* ZrGaMg2 (I4/mmm): MS1 (remark: doubtful: it includes the strain energy of another functional's geometry) E_form -0.1 eV per atom
* ZrPd2Sb (P63/mmc, hexagonal): MS-B86bl E_form -0.8 eV per atom